{"compound": "PbSnO3", "space_group": "R3c", "method": "DFT (r2SCAN)", "shear modulus G [GPa]": 69, "Young's modulus [GPa]": 177}